First-principles data

Within HSE06+BSE, rutile-type silicon dioxide ([100] axis strained uniaxially by -1%) is found to have a RI at 589 nm (incl. excitons) of 1.851. Experimentally, unstrained SiO2 (stishovite, P42/mnm) has a refractive index of 1.799 (at 589 nm, single value).

Within HSE06, BaCa3Se4 (space group Cmmm) (on the lattice of BaCa3S4) is found to have a computed E_gap of 2.53 eV.

Within r²SCAN, Hg3 Mg1 Te4 (space group P-43m) is found to have a length of lattice vector a of 6.545 Å, a crystallographic density Dx of 6.730 g/cm^3 and a ⟨dNN⟩ of 2.818 Å.

Within PBEsol, C4 Hf1 Nb2 Ti1 (space group P2/m) is found to have an enthalpy of formation of -0.81 eV atom⁻¹.

Within TM, Pt3 S2 Se4 (space group P-3m1) (remark: doubtful: the gap is so narrow that the bands may be crossed or inverted) is found to have a computed min. direct gap of 0.514 eV.

Within PBEsol, Cs5AgO2Te (space group P4/mmm) is found to have a single-crystal elastic constant C44 of 5.41 GPa, a Poisson's ratio (Voigt–Reuss–Hill average) of 0.328, a longitudinal acoustic velocity (polycrystalline average) of 2.569 km/s, a transverse wave speed cT in a polycrystalline solid of 1.301 km/s and a Debye temperature from elastic constants of 129.6 K.

KLi2F3 (space group I4/mmm) was studied in r²SCAN+D3(BJ), where its ε(0) equals 7.2.

As4 Ge2 K3 Rb1 (space group Cm) was studied in HSE06, where its highest Γ-point phonon frequency of the simulation cell equals 277.4 1/cm and its enthalpy of mixing ΔH_mix from the Ibam end members Rb2GeAs2 and K2GeAs2 equals 2.373 meV/atom.

Within PBEsol, As2 Ga3 In1 P2 (space group R3m) (remark: without LO-TO splitting) is found to have an ω_max(Γ) of 356 1/cm.

In1 Mg2 Sc1 (space group P4/mmm) was studied in r²SCAN, where its wavenumber of the lowest-lying optical phonon at the Brillouin zone centre (negative if imaginary) equals 136.8 1/cm.

Ge1 Pt2 Si1 Ti2 (space group R3m) was studied in HSE12s, where its computed E_gap equals 1.52 eV.

SrMg2P2 (space group P-3m1) (+1.6% uniaxial strain along [0001]) was studied in LDA, where its computed min. direct gap equals 1.910 eV.